Computed values

With PBEsol, we obtain for the Zr-Au-Mg compound Zr2Au4Mg3 (space group P-3m1) a volume of 18.7 Å³/atom.

Calculations on the Fe-Co-Ni compound FeCo3Ni3 (space group R3m) with SevenNet-0 (machine-learned potential) yield a wavenumber of the lowest-lying optical phonon at the Brillouin zone centre (negative if imaginary) of 46.69 cm^-1.

With PET-MAD-S 1.6+D3(BJ) (machine-learned potential), we obtain for ordered LiIn0.5Al0.5Se0.75S1.25 (space group P1) a wavenumber of the lowest-lying optical phonon at the Brillouin zone centre (negative if imaginary) of 55.71 cm^-1.

With PET-MAD-S 1.6 (machine-learned potential), we obtain for the Y-Au-Zn-Hg compound Y2Au2ZnHg2 (space group P-1) (ordered P-1 structure with 75% unlike-atom pairs) (remark: doubtful: a label or description may not fit the structure that was computed) an energy difference ΔE with respect to the Cm ordered configuration of -2.435 meV per atom.

Calculations on the Fe-Rh-Cu compound Fe2Rh5Cu (space group I4/mmm) with MACE-MPA-0 (machine-learned potential) yield a G_H of 98.49 GPa, an aggregate Young's modulus Y (VRH) of 255.7 GPa, a maximum phonon frequency at Γ (simulation cell) of 251.7 cm^-1, a VRH Poisson's ratio of 0.298, a longitudinal sound speed in the polycrystalline material of 5.732 km/s and a S-wave velocity of the polycrystalline material of 3.073 km/s.

Calculations on U2N2Te (space group I4/mmm) (+5.4% shear strain between [100] and [001]) with HSE06 (remark: doubtful) yield a theoretical VBM–CBM gap of 0.33 eV.

With CAM-B3LYP, we obtain for CuCs2BrCl6 (space group I4/mmm) (shear strain of +3% between the [001] and [100] directions) a theoretical minimum direct band gap of 4.185 eV.

With r²SCAN, we obtain for scandium gallium fluoride (Sc2GaF9) (space group P-3m1) ([0001] axis strained uniaxially by -1.2%) (remark: doubtful) a hole effective mass m_h* harmonically averaged over directions of 3.184 m0.

With HSE06+D3, we obtain for iron oxide (FeO4) (space group I-42m) a C33 of 13.03 GPa, a C44 of 4.26 GPa and a VRH Poisson's ratio of 0.216.

Calculations on Pu (space group Fm-3m) with r²SCAN (remark: not the ground state) yield a theoretical VBM–CBM gap of 0.00 eV. In the lab, Pu (phase not stated) shows a band gap of 0 eV (metallic, no gap).

Calculations on a 2D sheet of magnesium chloride (MgCl2) (+0.5% in-plane biaxial strain) with r²SCAN yield a wavenumber of the lowest-lying optical phonon at the Brillouin zone centre (negative if imaginary) of 157.7 cm^-1.

Calculations on LuNi2Al5 (space group Immm) with PBEsol yield a D(E) averaged from about 0.2 eV below to about 0.2 eV above E_F of 0.301 states/eV per atom.

With r2SCAN+SOC, we obtain for the Pd-Ag-Zn-Ga compound PdAgZnGa (space group F-43m) a D(E) averaged from about 0.2 eV below to about 0.2 eV above E_F of 0.275 states/eV per atom and an average band velocity magnitude at E_F of 12.10 10⁵ m/s.

With r²SCAN, we obtain for Np2Te5 (space group P42/nmc) a D(E) averaged from about 0.4 eV below to about 0.4 eV above E_F of 0.878 states/eV per atom, a spin polarization near the Fermi level of 52.52 % and a maximum local spin moment of 3.655 μ_B.

With WC, we obtain for sodium lithium zinc sulfide (NaLiZnS2) (space group P3m1) a hole effective mass m_h* harmonically averaged over directions of 0.689 m0.

With r²SCAN, we obtain for γ-brass In4Au9 (+1.5% equibiaxial strain in (001)) a crystal density of 14.89 g/cm³, a mean nearest-neighbour distance of 2.821 angstrom, a shortest In nearest-neighbour distance of 2.800 angstrom, a longest In bond length in the first coordination shell of 3.217 angstrom and an out-of-plane strain ε_⊥ for the (001) orientation of -1.703 %. Experimentally, unstrained In4Au9 (Al4Cu9 type, P-43m) has a density of 15.6 g/cm³.

With MACE-MPA-0 (machine-learned potential), we obtain for yttrium scandium nitride (YScN2) (space group C2/m) (-4.5% [010] uniaxial strain, lateral dimensions fixed) a strain energy of 33.53 meV per atom and a longitudinal stress in uniaxial tension (+) or compression (−) of -18.55 GPa.

With HISS, we obtain for ordered Sn2CTe0.5Se0.5 (space group P-6m2) a volume of 19.7 Å³/atom.

With r²SCAN, we obtain for barium strontium iron selenide (Ba3SrFe2Se9) (space group P3m1) (at 1.5 GPa) (remark: not the ground state) a relative volume variation of -3.662 %.

Calculations on the Mn-Ru-Zn compound MnRu2Zn (space group R-3m) with PBEsol yield a D(E) averaged from about 0.4 eV below to about 0.4 eV above E_F of 1.017 states/eV per atom and a maximum local spin moment of 2.424 μ_B.

With PBEsol, we obtain for CaCdCu4O6 (space group P21/m) a wavenumber of the lowest-lying optical phonon at the Brillouin zone centre (negative if imaginary) of 68.48 cm^-1.

Calculations on the Sr-Ni-Pt-Sn compound SrNiPtSn2 (space group P4/nmm) with r²SCAN yield a D(E) averaged from about 0.2 eV below to about 0.2 eV above E_F of 0.529 states/eV per atom.

With mBEEF, we obtain for the Ti-Mn-Ru-Al compound TiMnRuAl (space group F-43m) (up-up-down-down spin configuration) a maximum local spin moment of 3.013 μ_B.

Calculations on the Fe-Tl compound FeTl12 (space group Im-3) with r²SCAN yield a ΔH_f of 0.19 eV per atom.